DFT results

Within HISS, an O vacancy in the interface region of SiO$_{2}$ on Si(001), model 3 (d = 5.6 Å from interface 1 into a-SiO$_{2}$, local coordination 2 × Si) (remark: one site in one model; a metastable level in HSE06; includes a wider rearrangement of the stack; not converged with the cell's size; the same calculation in HSE06 missed its lab check) is found to have an ε(+2/+1) − E$_{VBM}$, Si of 1.35 eV. A Ga atom (bonded to 5 O; 2.83 Å from the defect) at an O vacancy holding one H (charge -1; as H on metal; the missing O was bonded to 3 In and 1 Zn; nearest metals Zn at 1.7 Å, In at 1.9 Å, In at 2.0 Å, In at 2.4 Å and Ga at 3.7 Å) in a-InGaZnO (In:Ga:Zn = 2:1:1) was studied in LAK on r2SCAN geometries (remark: such values missed their lab check; a learned potential made the glass; it may ionize in a larger cell; metals trap two of the electrons, and in HSE06 such forms are almost never as stable as charge +1), where its ⁷¹Ga C_Q equals -11.2 MHz. The complex formed by a substitutional O impurity at the As site and a substitutional Be impurity at the Ga site in GaAs (charge 0, C3v symmetry, atom: the defect's Be, with 3 As as neighbours) was studied in r2SCAN, where its ω$_{E}$ (stiffest axis, all other atoms clamped) equals 542 cm^-1, its Einstein-oscillator wavenumber ν̃_E for one atom vibrating along its second-stiffest axis in an otherwise rigid lattice equals 542 cm^-1 and its lowest vibrational wavenumber from the single-atom partial Hessian (all other atoms frozen) equals 294 cm^-1. Within PBEsol, the band of the antisymmetric Mo-Cl stretch of Cl bonded to Mo and W (one mode per cell) at the reacting site before the step MoCl4* → MoCl3* + Cl* (earlier: MoCl5 dissociates at its bond to Cl) on W(110) with no preadsorbed species (lateral cell size 1.1 nm²) (remark: such values missed their lab check in r2SCAN+rVV10) is found to have a harmonic frequency of 312 cm^-1. The reaction Ge-Se + NH3 → Ge-NH2 + H-Se of one molecule with one Ge-Se bond in amorphous phase of GeSe$_{2}$ (a single typical 2.35 Å bond between the attacked Ge (bound to 4 Se) and the leaving Se (bound to 2 Ge, bond angle 107°)) was studied in rev-vdW-DF2 on r2SCAN+rVV10 geometries (remark: not checked against measurements; a learned potential made the glass), where its E(pre-reaction complex) − E(empty glass) − E(free molecule) equals -0.08 eV. Within r2SCAN, the complex formed by a substitutional P impurity at the N site and a substitutional Mn impurity at the Ga site in GaN (charge state +2, C_3v symmetry) is found to have a phosphorus–manganese bond distance in the defect center of 2.139 Å and a total spin magnetic moment of 2 μB. A Si atom (bonded to 4 O at 1.57 to 1.67 Å; 3.0 Å from the defect's centre; 4.5 Å into the amorphous SiO2 from the electrode's outer plane) at Mg on Si's site (3.2 Å into the amorphous SiO2 from the electrode's outer plane) in a stack of amorphous SiO$_{2}$ sandwiched between Mo(110) electrodes with 1.8 additional O atoms/nm² was studied in PBEsol ΔSCF on r2SCAN geometries (remark: atoms' shifts narrowly missed their lab check; one small model of the interface; the stack has a lower, rebuilt form; includes a wider rearrangement of the stack; the oxide's binding energies are probably too high), where its Si 2p CEBE (zero at E$_{F}$, scale calibrated to one measured line) equals 102.97 eV. The complex formed by a substitutional Al impurity at the Si site and a substitutional Al impurity at the Si site in zircon-type ZrSiO$_{4}$ (charge -1, spin 1/2, about Cs symmetry, nucleus: Si with 4 O at 1.62 to 1.63 Å, 3.55 Å from the atom with the most spin, mean of 2 alike) was studied in HSE06 (remark: this charge is never the stable one), where its net unpaired spin inside the atomic Voronoi polyhedron equals 0.000 electrons. Within r2SCAN, an O atom (bonded to 3 In and 1 Zn; 2.37 Å from the defect) at an O vacancy with two H 4.1 and 4.2 Å away (charge 0; as two H on metals; the missing O was bonded to 4 In; the metals nearest to the vacant site are In at 2.3 Å, In at 2.6 Å, In at 2.6 Å, In at 2.8 Å and Zn at 3.0 Å) in amorphous ternary oxide containing indium and zinc in a mole ratio of 1 to 2 (remark: not checked against measurements; a learned potential made the glass; with the core hole its sign may differ) is found to have an initial-state O 1s binding energy relative to the average for oxygen in the defect-free film of 0.21 eV and an initial-state chemical shift of the O 1s XPS binding energy from the same atom's defect-free value of 0.41 eV. Se at a substitutional site in C in Fd$\bar{3}$m, no. 227 (total magnetic moment 0 μB for q = 0 and 1 μB for q = -1, metastable configuration at q = 0) was studied in HSE06, where its (-/0) level relative to the valence band maximum equals 5.21 eV and its (-/0) level's depth below the conduction band minimum equals 0.08 eV. Within r2SCAN on r2SCAN+rVV10 geometries, a C atom (bonded to 3 H and Si; one of 3 alike) of intact adsorbed SiHMe3 on adsorbate-free β-Si$_{3}$N$_{4}$(0001) (coverage = 0.67/nm2) (remark: the surface is metastable, as it has a lower form; at best metastable, as a reacted form is lower) is found to have a ground-state partial charge on C from Bader analysis of -0.76 e, a Bader charge on core-ionised C, counting the hole's positive charge of -1.42 e, a core-hole-induced increase in the adsorbate's Bader electron count (overestimates CT) of 0.11 and an initial-state C 1s CLS range over like atoms (max − min) of 0.21 eV. adsorbed CH$_{4}$ on Al/Ru-terminated RuAl(110) was studied in detailed balance with unit sticking on rev-vdW-DF2 (remark: this method missed its lab check on binding energies), where its log10 of the thermal desorption rate constant k$_{des}$ in s⁻¹ at 200 °C equals 11.3, its log10 of the thermal desorption rate constant k$_{des}$ in s⁻¹ at 300 °C equals 11.5 and its log10 of the thermal desorption rate constant k$_{des}$ in s⁻¹ at 400 °C equals 11.6.